We ran PET-MAD-S 1.6 (machine-learned potential) on a neutral Rh vacancy (site 1 of 4) in Ti2Rh9Cu (space group P4/mmm) (48-atom cell, from the pure elements) and found that its ΔE<sub>f</sub> is 1.84 eV.

We ran MACE-MPA-0 (machine-learned potential) on a neutral Al-on-Ir antisite defect in MgIrRhAl (space group F-43m) (32-atom cell, from the pure elements) and found that its ΔE<sub>f</sub> is 1.06 eV.

We ran DFT (PBEsol) on neutral interstitial Al in LiHg<sub>2</sub>AlSe<sub>4</sub> (space group I-4) (40-atom cell, from the pure elements) and found that its ΔE<sub>f</sub> is 1.42 eV.

We ran hybrid DFT (HSE06) on a neutral Al interstitial defect in tantalum phosphide (space group I4<sub>1</sub>md) (36-atom cell, P-rich) (remark: doubtful: it includes the strain energy of another functional's geometry) and found that its ΔE<sub>f</sub> is 3.89 eV.

We ran r²SCAN+SOC on the neutral Zr vacancy in ScZrSi (space group P-62m) (27-atom cell, from the pure elements) (remark: doubtful: it includes the strain energy of another functional's geometry) and found that its ΔE<sub>f</sub> is 2.77 eV.

When the neutral Tl vacancy in PdAgTl<sub>2</sub>Cl<sub>6</sub> (space group Fm-3m) (40-atom cell, from the pure elements) is calculated with DFT (LDA) (remark: doubtful: it includes the strain energy of another functional's geometry), the ΔE<sub>f</sub> is 1.83 eV.

We ran hybrid DFT (HSE06) on a neutral As-on-Mn antisite defect in H<sub>2</sub>MnAsO<sub>5</sub> (space group C2/c) (36-atom cell, from the pure elements) (remark: not the ground state) and found that its ΔE<sub>f</sub> is 3.87 eV.

We ran DFT (r2SCAN) on a neutral B interstitial defect in Sr<sub>2</sub>AuIn<sub>7</sub> (space group P4mm) (30-atom cell, from the pure elements) and found that its ΔE<sub>f</sub> is 2.89 eV.

We ran MACE-MPA-0 (machine-learned potential) on a neutral Pd-on-Au antisite defect in Pd<sub>7</sub>Au<sub>2</sub> (space group P-31m) (27-atom cell, Au-rich) and found that its ΔE<sub>f</sub> is 0.18 eV.

When the neutral Li vacancy in LiBa<sub>2</sub>PtO<sub>6</sub> (space group Fm-3m) (40-atom cell, from the pure elements) is calculated with r²SCAN-L, the ΔE<sub>f</sub> is 4.81 eV.

We ran DFT (LDA) on the neutral Ta vacancy (site 3 of 5) in ordered Ta<sub>2.5</sub>Nb<sub>1.5</sub>CN (space group P3m1) (48-atom cell, from the pure elements) (remark: doubtful: it includes the strain energy of another functional's geometry) and found that its ΔE<sub>f</sub> is 3.38 eV.

When the neutral O vacancy (site 4 of 7) in Cd<sub>3</sub>Zn<sub>4</sub>O<sub>7</sub> (space group Cm) (28-atom cell, from the pure elements) is calculated with DFT (PBEsol), the ΔE<sub>f</sub> is 2.83 eV.